Simulation summary

Task: estimate the rev-vdW-DF2 result for Sn₂TiS₃Se₃ (P3m1, no. 156).
Answer: average volume per atom 23.3 Å³/atom

Q: What does r2SCAN+rVV10 give for Y₂Sc₅N₇ (C2/m, no. 12)?
A: The hole effective mass (harmonic mean over directions) is 0.355 m_0.

Q: What does MACE-MPA-0 (machine-learned potential) give for CaSnMoO6 (P312)?
A: The lowest Γ-point phonon frequency excluding acoustic modes (imaginary reported as negative) is 54.79 1/cm.

Task: estimate the GFN1-xTB (tight binding) result for Mo₄S₄Se₃Te (P3m1, no. 156) (remark: doubtful: it relaxed to a cell whose proportions differ from the given one's by over 8%).
Answer: incompressibility 52 GPa

Task: estimate the r2SCAN+D4+SOC result for MgSr2TeO6 (P4/mmm) (P4/mmm order with 33% unlike pairs).
Answer: energy relative to the Fm3̄m ordering 252.2 meV/atom

Q: What does AM05 give for Pt₃Fe₃TaSc (P4̄m2, no. 115) (+1% biaxial strain in the (001) plane)?
A: The D(E) averaged from about 0.2 eV below to about 0.2 eV above EF is 0.680 states/eV per atom, the spin polarisation of the electronic states near the Fermi level is -85.86 % and the largest on-site spin moment is 2.201 Bohr magnetons.

Q: What does GGA-PBEsol give for cesium thallium trichloride (CsTlCl₃) (Fm3̄m, no. 225) (-1% biaxial strain in the (001) plane)?
A: The average volume per atom is 32.9 Å³/atom.

Task: estimate the GGA-PBEsol result for ZnMg₂O₃ (P6̄m2, no. 187).
Answer: average volume per atom 11.3 Å³/atom

Task: estimate the GGA-PBE result for Mo₃VP₄ (Pmm2, no. 25) (+1% uniaxial strain along [001]).
Answer: average volume per atom 14.4 Å³/atom

Q: What does r²SCAN give for Ge2Sb2S2Te3 (Cm) (at 4 GPa)?
A: The distance from Sb to its farthest first-shell neighbor is 3.146 angstrom and the relative volume change is -12.63 %.

Task: estimate the DFT-LDA result for NiNbSi (P4₂22, no. 93).
Answer: D(E) averaged from about 0.4 eV below to about 0.4 eV above EF 0.855 states/eV per atom

Task: estimate the WC result for Li₄NCl (R3̄m, no. 166) (-1% biaxial strain in the (0001) plane) (remark: doubtful).
Answer: hole effective mass (harmonic mean over directions) 0.955 m_0

Task: estimate the r²SCAN result for VZr₃O₈ (Pm3̄m, no. 221) (at 4 GPa).
Answer: net spin moment 0.08 μB/atom

Q: What does HSE06@PBE give for InGaYN₃ (Cm, no. 8)?
A: The calculated Eg is 2.77 eV.

Task: estimate the TPSS result for zincblende cadmium telluride (F4̄3m, no. 216) (-0.5% biaxial strain in the (110) plane).
Answer: energy relative to the unstrained structure 0.331 meV/atom and mean in-plane normal stress in the tension-positive convention -0.294 GPa

Q: What does GGA-PBEsol give for RuAlLa₂O₆ (R3̄, no. 148) (remark: doubtful: it includes the strain energy of another functional's geometry)?
A: The formation energy from the elements is -2.75 eV atom⁻¹.